{"compound": "Pb2SeS", "space_group": "P4/mmm", "method": "LDA", "remark": "doubtful: it includes the strain energy of another functional's geometry", "heat of formation [eV per atom]": -0.5}
{"compound": "Zr4Al2CO", "space_group": "P-3m1", "method": "PBE", "N(E) within ~0.4 eV of E_F [states/eV per atom]": 0.446}
{"compound": "tin platinum selenide (SnPtSe4)", "space_group": "P2/m", "method": "r2SCAN+D3(BJ)", "lattice parameter a [Å]": 5.760, "length of lattice vector b [Å]": 3.781, "unit cell dimension c [Å]": 6.517}
{"compound": "MnCo3", "space_group": "P4/mmm", "system": "(110) surface, 7.9 Å film", "method": "PET-OMat-S (machine-learned potential)", "surface formation energy [J/m^2]": 2.2}
{"compound": "Au", "system": "neutral vacancy, 27-atom cell, chemical potentials of the pure elements", "experimental value": "Au (Fm-3m): vacancy formation energy = 0.98 eV (single vacancy; centre of several quenching determinations)", "method": "MACE-MPA-0 (machine-learned potential)", "ΔE_f [eV]": 0.5}
{"compound": "palladium fluoride (PdF4)", "space_group": "I41md", "system": "(100)-oriented surface, 13.2 Å thick", "method": "PBE", "ionization energy [eV]": 8.6}
{"compound": "KSn2AsBr2", "space_group": "P-6m2", "system": "neutral Br monovacancy, 24-atom cell, chemical potentials of the pure elements", "method": "r2SCAN", "remark": "doubtful: it includes the strain energy of another functional's geometry", "ΔE_f [eV]": 2.3}
{"compound": "CsRbCaZnBr6", "space_group": "F-43m", "method": "PET-MAD-S 1.6 (machine-learned potential)", "remark": "doubtful: the cell and its end members may not have kept one structure", "energy of mixing ΔE_mix (reference states: Cs2CaZnBr6 and Rb2CaZnBr6, both in space group Fm-3m) [meV atom⁻¹]": 0.438}
{"compound": "gallium aluminum nitride (Ga2AlN3)", "space_group": "P3m1", "system": "(11-20)-oriented surface, 6.4 Å thick", "method": "WC", "ionization energy [eV]": 5.7}
{"compound": "MgZnSSe(11-20)", "space_group": "P3m1", "system": "12.1 Å thick", "method": "LDA", "remark": "doubtful: it includes the strain energy of another functional's geometry", "surface formation energy [J/m^2]": 0.4}
{"compound": "WMoTe4", "space_group": "P-6m2", "system": "Nb substituting for W, 1 in 4", "method": "rev-vdW-DF2", "remark": "doubtful", "net μ_spin per cell [μ_B]": 0.293, "maximum local spin moment [μ_B]": 0.041}
{"compound": "hafnium zirconium nitride (HfZrN2)", "space_group": "P-6m2", "system": "(11-20)-oriented surface, 9.4 Å thick", "method": "LDA", "N(E) within ~0.2 eV of E_F [states/eV per atom]": 0.503}
{"compound": "intermetallic HfZr", "system": "(11-20)-oriented slab, ~8 Å thick, outermost Hf replaced by Mg", "method": "r2SCAN", "N(E) within ~0.2 eV of E_F [states/eV per atom]": 0.982}
{"compound": "Hg4Te3Se", "space_group": "P-43m", "method": "PBE", "Γ-point frequency of the computational cell's topmost phonon branch [cm-1]": 135.9, "energy of mixing ΔE_mix (reference states: HgSe and HgTe, both in space group F-43m) [meV atom⁻¹]": 8.116}
{"compound": "SnSi4C5", "space_group": "P3m1", "system": "Bi incorporated on the Sn sublattice, 1 of 4 replaced", "method": "RPBE", "remark": "doubtful: it includes the strain energy of another functional's geometry", "substitution energy E_sub [eV]": 2.8}
{"compound": "Sn2GeSiO8", "space_group": "Pm", "method": "PBEsol", "bulk modulus B_0 [GPa]": 220}